[ωB97M-V//ωB97X-D3(BJ)] reactant complex of the gas-phase protolysis Nb((CH3)3CN)(N(CH3)2)3 + N2H4 → Nb((CH3)3CN)(N(CH3)2)2(NH2NH) + HN(CH3)2, singlet state (remark: not checked against measurements): enthalpy at 298 K relative to the separated reactants = -38.9 kJ/mol
[r2SCAN molecular dynamics] fluorinated wurtzite ZnO(0001), with 5.6 bridging F per nm², recoil ejection of O from the surface, kick along the outward normal to the O atom, which has 4 O-Zn bonds to the surface and lies 1.69 Å below the highest atom, 1.08 nm² cell at 0 K, one trajectory after a recoil of 8.959 eV: force pulling the O back (at 58.63 fs) = 0.57 eV/Å, force pulling the O back (at 76.62 fs) = 0.31 eV/Å
[DFT-r2SCAN] C on N's site with added H near the interface of Si3N4 on the polar faces of GaN, distance from interface 2 6.0 Å, within GaN, (000-1) N-face in contact with Si3N4 (remark: one site in one model; not checked against measurements): passivation reaction energy (negative if exothermic) exchanging atoms with H2 molecules (Fermi level at mid-gap of GaN) = -0.08 eV
[PBEsol on rescaled r2SCAN geometries] hexagonal rhenium (Re) in P6_3/mmc, freestanding 0.67-nm-thick (0001)-oriented thin film, 3-layer slab (remark: this method missed its lab check on elements' work functions): work function = 5.15 eV
[DFT-r2SCAN] amorphous form of Ga2O3, Ga atom (bonded to 4 O; to 5 O without the defect; 2.20 Å from the defect) at an O vacancy holding two H (charge +2; as one H on metal and a hydroxyl; the missing O was bonded to 3 Ga; nearest metals Ga at 1.8 Å, Ga at 1.8 Å, Ga at 2.3 Å, Ga at 2.9 Å and Ga at 3.3 Å) (remark: such values missed their lab check; a learned potential made the glass): quadrupole coupling C_Q of ⁷¹Ga = 14.5 MHz, field-gradient asymmetry η = 0.76
[DFT-HSE06] a-InGaZnO (In:Ga:Zn = 4:2:3), O vacancy (charge +1; the missing O was bonded to 1 In, 1 Ga and 1 Zn; nearest metals Ga at 1.9 Å, Zn at 2.4 Å, In at 2.5 Å, Zn at 2.9 Å and In at 3.5 Å) (remark: not checked against measurements; a learned potential made the glass; it may ionize in a larger cell): energy relative to the mean of the two neighbouring charge states (positive if this form is never stable) = 0.36 eV
[DFT-r2SCAN] tetragonal Nb4N3 in I4/mmm, cadmium impurity atoms dissolved, chemical potentials bounded by the elemental phases or spontaneous vacancy formation, competing compounds not considered (remark: not checked against measurements): equilibrium activation energy of diffusion as an interstitial, from its most stable site (Nb-rich) = 7.15 eV, equilibrium activation energy of diffusion as an interstitial, from its most stable site (N-rich) = 8.78 eV
[r2SCAN ΔSCF on HSE06 geometries] amorphous In3GaZn2O8 capped with amorphous Al2O3, O atom (bonded to 3 Al at 1.73 to 2.04 Å; 5.0 Å from the defect's centre; 4.3 Å into the amorphous Al2O3 from the interface) at an O vacancy (charge 0; 0.4 Å into the amorphous Al2O3 from the interface) in a stack (remark: atoms' shifts narrowly missed their lab check; one small model of the interface): core-level O 1s binding-energy shift (relative to the mean line inside the amorphous Al2O3 without the defect) = -0.43 eV
[LAK on r2SCAN geometries] a-InGaZnO (In:Ga:Zn = 1:3:2), O atom (bonded to 1 In and 2 Ga; 2.72 Å from the defect) at an O vacancy holding two H (charge 0; as two H on metals; the missing O was bonded to 2 Ga and 2 Zn; nearest metals Zn at 1.9 Å, Ga at 2.0 Å, Ga at 2.1 Å, Zn at 2.4 Å and Zn at 3.4 Å) (remark: such values missed their lab check; a learned potential made the glass): quadrupole coupling C_Q of ¹⁷O = 5.10 MHz
[DFT-r2SCAN] TaC in Fm-3m, Sb migration by the vacancy mechanism, on Ta's site, paired with a vacancy of Ta (remark: this method missed its lab check): activation energy of diffusion at a fixed vacancy concentration = 5.04 eV
[rev-vdW-DF2//r2SCAN+rVV10] SiMe3(OMe) adsorbed on bare monoclinic ZrO2(-111), undissociated, 0.75 molecules/nm² (remark: not checked against measurements; at best metastable, as a reacted form is lower in r2SCAN+rVV10): adsorption energy (negative if bound) = -1.09 eV
[r2SCAN+rVV10] layered hexagonal phase of Al0.67Sc0.33N containing zinc at 8.33% and silicon at 8.33% of the cation sites, constrained to stay flat, fully relaxed, single Al24Sc16Si4Zn4N48 SQS: volume per cation site = 21.89 Å³, c/a ratio = 1.255
[rev-vdW-DF2] *Ni(CH2CHCH2) → *Ni(CH2CHCH) + *H on NiAl(100) (Al-terminated): C-H distance in the transition state (breaking bond) = 1.66 Å, magnitude of the transition state's imaginary frequency (rigid slab) = 1094 cm-1, net Bader charge on the adsorbate in the transition state = -2.75 e, zero-point correction to the forward barrier = -0.20 eV
[rev-vdW-DF2] OH-covered monoclinic HfO2(-111) (2.3 terminal OH nm⁻², 2.3 bridging OH nm⁻²), band of the symmetric Hf-O stretch of OH bonded to two Hf (mixed with the bend of OH bonded to two Hf; one mode per cell) at the reacting site after the step OH* + MeSO3H → O3SMe* + H2O, supercell cross-section 1.3 nm² (remark: not checked against measurements; the product may have lower forms; less sure, as it couples to atoms that were held): infrared intensity (per cell, field normal to the surface) = 9.8 km/mol
[G0W0@ωB97X-D3(BJ)//ωB97X-D3(BJ)] gaseous GaMe2(nPr), name: dimethyl(propyl)gallium (remark: not checked against measurements): binding energy of occupied level 8 (counted from the highest, with levels of like energy grouped) = 15.1 eV, binding energy of occupied level 9 (counted from the highest, with levels of like energy grouped) = 15.6 eV, binding energy of occupied level 10 (counted from the highest, with levels of like energy grouped) = 19.2 eV, binding energy of occupied level 11 (counted from the highest, with levels of like energy grouped) = 21.6 eV, binding energy of occupied level 12 (counted from the highest, with levels of like energy grouped) = 21.9 eV, binding energy of occupied level 13 (counted from the highest, with levels of like energy grouped) = 25.0 eV
[DFT-HSE06] N vacancy with added S near the interface of SiO2 on the polar faces of GaN, distance from interface 1 1.3 Å, within GaN, (0001) Ga-face in contact with SiO2 (remark: one site in one model; the defect moves or rebonds away from this site; not checked against measurements): binding energy (positive if bound) relative to a free S atom (charge +1 before and after) = 5.08 eV
[r2SCAN + harmonic transition-state theory] V_O defect in the interface region of Al2SiO5 on GaN(0001), 2.4 Å into the amorphous Al2SiO5 from interface 1, the Ga face, (0001), of GaN against Al2SiO5, total charge +1, reaction: among the atoms of Si-H-Si, a step that breaks O-Al, O-Si, O-Al and Si-H and forms O-H, Al-O and Si-Si (remark: one path at one site in one model; a more direct path may be much lower; only H's modes are counted; no tunnelling; not checked against measurements): kinetic isotope effect on the forward rate, hydrogen over deuterium (at 125 °C) = 2.2, kinetic isotope effect on the forward rate, hydrogen over deuterium (at 400 °C) = 1.7
[DFT-r2SCAN] C vacancy with added 3 H near the interface of nitrided SiO2 on the polar faces of 4H-SiC, nitrided SiO2/4H-SiC interface 1 (Si face, (0001)), 3.8 Å into the 4H-SiC (remark: one site in one model; not checked against measurements): binding energy (positive if bound) relative to 3 free H atoms (charge +2 before and after) = 5.30 eV, binding energy (positive if bound) relative to 3 free H atoms (charge +1 before and after) = 7.60 eV, binding energy (positive if bound) relative to 3 free H atoms (charge 0 before and after) = 7.26 eV, binding energy (positive if bound) relative to 3 free H atoms (charge -1 before and after) = 7.25 eV, binding energy (positive if bound) relative to 3 free H atoms (Fermi level at the VBM of 4H-SiC) = 6.57 eV, binding energy (positive if bound) relative to 3 free H atoms (Fermi level at mid-gap of 4H-SiC) = 7.60 eV
[rev-vdW-DF2] bare Mo(110), band of the Mo-F stretch of F bonded to Mo and W (4 modes per cell) at the reacting site after the step WF6 → WF5* + F*, 1.1 nm² cell (remark: such values missed their lab check in r2SCAN+rVV10; the product may have lower forms): harmonic wavenumber (intensity-weighted mean) = 337 cm-1
[HSE06 on r2SCAN geometries] non-crystalline In-Ga oxide of metal composition In:Ga = 2:1, O atom (bonded to 3 In and 1 Ga; 3.03 Å from the defect) at an O vacancy holding two H (charge 0; as two H on metals; the missing O was bonded to 2 In and 2 Ga; nearest metals Ga at 2.0 Å, Ga at 2.0 Å, In at 2.6 Å, In at 2.6 Å and Ga at 3.5 Å) (remark: such values missed their lab check; a learned potential made the glass): quadrupole coupling C_Q of ¹⁷O = 1.97 MHz
[binary-encounter-Bethe (BEB) theory on G0W0 levels//ωB97X-D3(BJ)] gaseous SiCl(NH2)3, name: triaminochlorosilane (remark: this method missed its lab check): peak total electron-impact ionization cross section = 14.8 Å²
[DFT-r2SCAN] a Si dangling bond (backed by two Si and one Ge) near the interface of SiO2 on Si0.5Ge0.5(001) strained to Si, 0.8 Å into the Si0.5Ge0.5 from interface 2, total charge +1, reaction: Si-H + H in a bond of the channel → bare Si + H2 (remark: one path at one site in one model; the reactants have a lower arrangement; the same calculation in HSE06 missed its lab check): energy of the initial state relative to the neutral dangling bond alone, H2 in the gas and a hole at the valence edge of Si0.5Ge0.5 = 0.33 eV
[TASK on r2SCAN+rVV10 geometries] 2H-MoTe2 (P63/mmc) substitutionally doped with rhenium to 4.1×10²⁰ cm⁻³ (3.12% of the molybdenum sites), layered bulk, q = 0 dopants in a periodic supercell, cell fixed at the host r2SCAN+rVV10 lattice, dopant site mm2, spin-orbit coupling not included (remark: not checked against measurements; another form is close in energy, and other methods may prefer it): share of the conduction band edge on Re = 4.9 %, spin splitting of the conduction band edge (minority minus majority) = 0.015 eV
[HSE06-D3(BJ)//r2SCAN+rVV10 with a ωB97M-V cluster correction] α-cristobalite SiO2(101) with 4.9 single silanols per nm², etch step (*O)3Zr(OH) + HCl(g) → (*O)3ZrCl + H2O(g) (HCl replacing OH; Zr in place of the reacting Si atom), 1.63 nm² cell (remark: not checked against measurements): adsorption energy before reaction (negative if bound) = -0.53 eV